Formula & Space group & System & experimental value & Theory & Remark & Result \\
\hline
Ba5Sr3Au4 & Cm & - & - & PBEsol & doubtful & mixing enthalpy with respect to P-3m1 Ba₂Au and P-3m1 Sr₂Au 1.516 meV atom⁻¹ \\
tetragonal BaCu₂P₂ & P4/nmm & - & - & PET-OMat-S (machine-learned potential) & - & volume per atom 18.4 Å3/atom \\
tetragonal GaN & P4₂/mnm & pressurized to 4 GPa & GaN (2H, P63mc) at ambient pressure: band gap 3.4 eV & TASK & - & computed band gap Eg 3.17 eV \\
tetragonal Ba₂HFCl₂ & P-4m2 & - & - & r2SCAN & - & density 4.340 g cm⁻³; mean distance to the closest neighbouring atom 2.843 Å; length of lattice vector a 4.406 Å; unit-cell parameter c 7.206 Å; mean bond length between the Ba site and its 4 nearest neighbours 2.651 Å \\
tetragonal SrCoCu₂O₄ & P4/mmm & - & - & PBEsol+SOC & doubtful: the cell and its end members may not have kept one structure & mixing enthalpy with respect to P4/mmm SrCu₃O₄ and P4/mmm SrCo₃O₄ -32.34 meV atom⁻¹ \\
tetragonal YCuOTe & P4/nmm & - & - & r2SCAN & - & me* 1.22 m_0 \\
monoclinic Ca₂BiNbO₆ & C2/m & - & - & LDA & - & ΔEf -2.86 eV/atom \\
tetragonal TaNb₆Pd & I4/mmm & - & - & r2SCAN & - & volume per atom 17.6 Å3/atom \\
orthorhombic Sn₃Si & Pmma & - & - & LDA & - & volume per atom 29.2 Å3/atom \\
monoclinic HfTi₃O₈ & Pm & - & - & r2SCAN & - & wavenumber of the lowest-lying optical phonon at the Brillouin zone centre (negative if imaginary) 24.24 cm⁻¹; mean electronic dielectric constant ε∞ 3.671; direction-averaged n(0) 1.916 \\
hexagonal Mo₃WN₈ & P-6m2 & - & - & r2SCAN+rVV10+SOC & - & me* 0.59 m_0 \\
TiPtS2Se2 & P-3m1 & - & - & LDA & - & ΔEf -0.85 eV/atom \\
monoclinic Sr₂Bi₂O₂S₃ & C2/m & - & - & HSE06 & - & volume per atom 22.9 Å3/atom \\
tetragonal B₃N₂As & I-4m2 & +0.75% [110] uniaxial strain & - & r2SCAN & - & energy relative to the unstrained structure 0.617 meV atom⁻¹; σ (uniaxial, tension positive) 3.512 GPa \\
tetragonal MgSc₂Pd₃ & P4/mmm & +3.6% [110] uniaxial strain & - & r2SCAN & - & wavenumber of the lowest-lying optical phonon at the Brillouin zone centre (negative if imaginary) 73.50 cm⁻¹ \\
TlNaAg2Se2 & P-3m1 & on the lattice of KNaAg2Se2 & - & HSE06 & - & computed direct gap Eg,dir 0.715 eV \\